First-principles data

Task: estimate the LDA result for Nb₂TiN₃ in P4/mmm (applied [110]–[001] shear of +1.12%).
Answer: N(E) within ~0.4 eV of EF 0.462 states/eV per atom

Q: What does r2SCAN give for Ni₇CoGe₄Si₄ in Pm ((010) biaxial strain, ε = -1%)?
A: The N(E) within ~0.4 eV of EF is 0.282 states/eV per atom, the strain energy is 1.366 meV atom⁻¹ and the mean biaxial stress (tension positive) is -1.926 GPa.

Task: estimate the PBE+D3(BJ) result for Sn₃VS₈ in P2/m (uniaxial strain ε = -0.8% along [010]).
Answer: N(E) within ~0.4 eV of EF 0.316 states/eV per atom, spin polarization around the Fermi energy 47.80 %, maximum spin magnetic moment on a single atom 0.736 Bohr magnetons, strain energy 0.474 meV atom⁻¹ and longitudinal stress in uniaxial tension (+) or compression (−) -0.925 GPa

Q: What does PBEsol give for CrMo₅W₂N₈ in Pm?
A: The N(E) within ~0.4 eV of EF is 0.435 states/eV per atom.